Within PET-OMAD-S (machine-learned potential), Zn4HgMgTe6 (P3m1, no. 156) is found to have a GH of 17.64 GPa, a Young's modulus E in the Hill approximation of 46.72 GPa, an elastic stiffness constant C11 of 67.74 GPa, an elastic stiffness constant C12 of 34.74 GPa, an elastic stiffness constant C13 of 26.98 GPa and an elastic stiffness constant C33 of 86.01 GPa.
TiCo4Rh3 (Pmm2, no. 25) was studied in PET-OMat-S (machine-learned potential), where its atomic volume equals 13 Å³/atom.
Within PBEsol, P substituting for N (PN) (6-fold site) in Hf3SrN4 (P63/mmc, no. 194) (1 out of 24) is found to have a near-Fermi-level density of states (DOS, window half-width ≈ 0.4 eV) of 0.238 states/eV per atom.
Within PET-MAD-S 1.6 (machine-learned potential), Si substituting for Ge (SiGe) (site 1 of 3) in Cu4La2Ge3As (P4mm, no. 99) (1 out of 9) is found to have a substitution energy E_sub of 0.0 eV.
Within PET-OMat-S (machine-learned potential), TaNb3Ir8 (P1) is found to have an isotropic aggregate VS of 2.838 km/s and a Debye temperature (elastic) of 376.6 K.
Within MACE-MPA-0+D3(BJ) (machine-learned potential), Tl2SrO2 (R-3m, no. 166) is found to have a compression modulus of 23 GPa.
Within r2SCAN, Sn2ZnBeAs4 (I-42m, no. 121) is found to have an electron effective mass of 0.13 m_e.
Within MS-B86bl, Y5SiSe5 (C2/m, no. 12) is found to have a near-Fermi-level density of states (DOS, window half-width ≈ 0.4 eV) of 0.210 states/eV per atom.
Within HSE06, a neutral Ba vacancy (site 1 of 2) in Ba3ScTi2O9 (P-3m1) (30-atom cell) (remark: doubtful) is found to have a spin polarization near the Fermi level of 71.55 % and a total magnetic moment per cell of 2 Bohr magnetons.
The (010) surface of Ga2S3 (Cm) (5.5 Å film) was studied in WC, where its E_vac − E_VBM equals 5.4 eV.
HgAgLiBr4 (I-4, no. 82) was studied in HSE06, where its density equals 4.700 g/cm^3, its mean NN distance equals 2.582 angstrom, its a equals 6.162 angstrom, its lattice parameter c equals 11.82 angstrom, its average distance between Li and its 4 nearest neighbours equals 2.539 angstrom and its average distance between Ag and its 4 nearest neighbours equals 2.724 angstrom.
Within MACE-MPA-0 (machine-learned potential), a neutral vanadium-site vacancy (v(V)) in Ni9V2Ge (P4/mmm, no. 123) (pure-element reservoirs, 48-atom supercell) is found to have a formation energy of 1.6 eV.
Within HSE06, a substitutional Lu impurity (LuAg) (site 2 of 2) in 4H hexagonal silver (1 out of 36) (remark: doubtful) is found to have a near-Fermi-level density of states (DOS, window half-width ≈ 0.4 eV) of 0.227 states/eV per atom.
The (100) surface of MgZn2S2Se (Imm2) (3.9 Å film) was studied in BEEF-vdW, where its calculated minimum direct band gap equals 2.742 eV.
Within optPBE-vdW, a neutral Na vacancy in Fr2NaAsBr6 (Fm-3m) (40-atom cell, from the pure elements) is found to have a formation energy of 3.6 eV.
Within PBEsol, a neutral Pd-site vacancy (VPd) (12-fold site) in Sn2Pd6Te (P-62m, no. 189) (pure-element reservoirs, 27-atom supercell) is found to have a formation energy of 0.8 eV.
A (100)-oriented film of ordered W0.5Mo0.5 (approximately 8 Å thick, with Ta on the outermost Mo sites) was studied in rev-vdW-DF2, where its near-Fermi-level density of states (DOS, window half-width ≈ 0.2 eV) equals 0.871 states/eV per atom.
S substituting for Se (site 5 of 6) in W2Se3Te (P1) (1 in 12) was studied in PET-OMat-S+D3(BJ) (machine-learned potential), where its substitution energy E_sub equals -0.6 eV.
Within PBEsol, PdPtFe2SiGe (P4mm, no. 99) is found to have an atomic volume of 13 Å³/atom.
Within PBEsol, the (100) facet of AlCuAg (I4mm, no. 107) (d_slab = 6.3 Å) is found to have a near-Fermi-level density of states (DOS, window half-width ≈ 0.2 eV) of 0.400 states/eV per atom.
The (10-10) surface of Ti3Mo3Ge2Si (P-62m) (6.0 Å film) was studied in LDA, where its vacuum work function equals 4.4 eV.
Within HSE06, Pb3SnTe4 (C2/m) is found to have a calculated E_gap of 0.9 eV.
La8Bi3Te4Se (R-3m) was studied in r2SCAN, where its a equals 9.217 angstrom and its lattice parameter c equals 22.55 angstrom.
Ge substituting for Al in AlF3 (Pm-3m) (1 in 16) was studied in PBEsol, where its total magnetic moment per cell equals 1 Bohr magnetons and its largest on-site spin moment equals 0.324 Bohr magnetons.